DFT results

MnOs [P-6m2] | r²SCAN | mass density 14.90 g/cm3 | E_compound − E_competing phases 115 meV/atom | cohesion energy 5.67 eV atom⁻¹ | density of states at the Fermi energy 0.75 per eV per atom
CsAg(NO3)2 [C2/m] | r2SCAN+rVV10 | bulk modulus 27 GPa
GdMg₂Cu [Cmcm] | r²SCAN | mass density 5.14 g/cm3 | E_compound − E_competing phases 7 meV/atom | cohesion energy 2.98 eV atom⁻¹ | density of states at the Fermi energy 0.48 per eV per atom
SrZnCo(PO₄)₂ [P-1] | r2SCAN+U | Λ_50 (r2SCAN+U phonon BTE, 300 K) 26.7 nm | Γ_4ph/Γ_total of heat-carrying phonons at 300 K (r2SCAN+U, BTE) 8.3 %
LaMn2Ni3 [P6/mmm], (21-30) surface | r²SCAN | E_surf 1.61 J m⁻²
DyTiSbO₆ [P312] | a learned potential, harmonic, on a structure that the potential relaxed and DFT didn't | MLIP-predicted lowest ω_opt(Γ) (< 0 if imaginary) 106 cm-1 | highest Γ-point phonon frequency without LO-TO splitting (machine-learning potential) 704 cm-1 | minimum phonon frequency over cell-doubling q-points with a machine-learned interatomic potential (negative values denote imaginary frequencies) 42 cm-1 | largest imaginary phonon frequency from a machine-learning potential (given as negative, 0 if none) 0 cm-1 | phonon ω_max (MLIP) 751 cm-1 | ⟨ω_ph⟩ (ML potential) 382 cm-1
CaCu [P21/m] | r²SCAN | mass density 3.65 g/cm3 | E_compound − E_competing phases -10 meV/atom | cohesion energy 3.10 eV atom⁻¹ | density of states at the Fermi energy 0.48 per eV per atom; vs experimental value: density 3.53 g/cm³ (β, X-ray diffraction)
Cu₂ZnSiSe₄ [Pmn2₁] | HSE | birefringence at 248 nm from the HSE06 band structure 0.166 | real part of the complex refractive index at 248 nm from HSE06 bands 2.88
AgInGeSe₄ [I-4] | r2SCAN+rVV10 | V/N 25.9 A^3/atom
ordered ZnSe₀.₈S₀.₂ [R3m] | r²SCAN | V/N 22.1 A^3/atom
Mg₃NiO₄ [Pm-3m] | Boltzmann equation in r2SCAN+U (remark: without scattering by spins) | ratio of κ_ph along the most conductive direction to that along the least conductive (300 K, Boltzmann equation, r²SCAN+U) 1.00
Sc₅O(201) surface [C2/c] | r²SCAN | E_surf 1.30 J m⁻²
Hf₃Fe₈Ga [R3m] | r2SCAN+DMFT at 600 K with a fixed double counting, paramagnetic, from the conductivity under 0.5 eV | ħω_p (DMFT, σ(ω) integrated from 0 to 0.5 eV) 4.27 eV
ZrNb₂C₃ [Immm] | isotropic Eliashberg theory in r2SCAN | superconducting transition temperature from isotropic Eliashberg theory 9.2 K
Hf₂Ti₃C₄(101) surface [C2/m] | r²SCAN | E_surf 2.11 J m⁻²
Ag₆VF₁₂(0001) surface [R-3] | r²SCAN | E_surf 0.20 J m⁻²
Pd₆Ag₃Te [P2/m], temperature: 300 | r²SCAN (remark: without scattering by electrons; metallic, and in good metals electrons carry most of the heat; the lattice part leaves out scattering by electrons, so may be too high) | largest eigenvalue of κ_lat (r2SCAN, phonon BTE, T = 300 K) 1.49 W/(m·K) | κ_L (avg., isotopically pure, 300 K, r2SCAN-BTE) 1.41 W/(m·K) | lattice thermal conductivity κ_a at 300 K from r2SCAN BTE calculations 1.32 W/(m·K) | phonon thermal conductivity along b at 300 K from r²SCAN Boltzmann transport calculations 1.46 W/(m·K) | lattice thermal conductivity κ_L in the c direction at 300 K from the phonon BTE with the r2SCAN functional 1.44 W/(m·K)
Sr2Cu2ZrS5 [C2/m], temperature: 900, bands: hse06, doping: 19 | Boltzmann transport in two models of scattering (r2SCAN's bands fitted to HSE06's, with spin-orbit coupling) | two-signed thermoelectric power at T = 900 K 0.0 μV K⁻¹
Ag₅Zn₄In [P4/mmm] | r²SCAN | shear modulus 23 GPa | Young's modulus 63 GPa
ordered ZrSn₁.₅Si₀.₅ [Pmma] | r²SCAN | shear modulus 56 GPa | Young's modulus 141 GPa
Ga₂SbSe₄ [P4/nnc] | r²SCAN | high-frequency dielectric constant ε_∞ (r2SCAN) 8.40
La₂CuGa [Amm2] | r²SCAN | electrical resistivity due to phonon scattering at 300 K in the direction of highest conductivity, calculated with r²SCAN 74.58 μΩ·cm | r2SCAN electrical resistivity anisotropy ratio (max/min) 1.34 | phonon-limited resistivity at 77 K from the Ziman formula (r2SCAN) 17.97 μΩ·cm | phonon-limited (1/ρ)(dρ/dT) at T = 300 K from r2SCAN 0.342 % per K | Drude momentum relaxation time at T = 300 K calculated with r²SCAN 8.6 fs | r2SCAN plasma frequency 2.63 eV
Ca2AgTaO6 [P21/m] | HSE | computed electronic band gap 1.67 eV
AgMnVO₄ [Pnma] | r2SCAN+U | bulk modulus 104 GPa
KCrO3F [P1] | r²SCAN | shear modulus 12 GPa | Young's modulus 30 GPa
Fe₂P₃O₁₀ [P2₁/m] | r2SCAN+U, with HSE06's ε∞ | total (electronic + ionic) dielectric constant 17.7
H-phase Ti₂AlC | isotropic Eliashberg theory in r2SCAN | isotropic Eliashberg T_c (r2SCAN, SOC-corrected where applicable) 0.0 K
YAl₇N₈ [Cm] | HSE | computed electronic band gap 4.53 eV
Ni₂GeO₄ [Fd-3m] | r2SCAN+U | V/N 10.0 A^3/atom
ordered Ga₀.₅Al₀.₅N [P3m1] | PBEsol, with HSE06's band energies | product of the electron mobility and the 3/2 power of the relative DOS effective mass 130 cm2/V·s
Sc₃Te₂S₂ [C2/m] | r²SCAN | computed electronic band gap 0.00 eV
YScSe3 [Cmcm], (011) surface | r²SCAN | E_surf 0.51 J m⁻²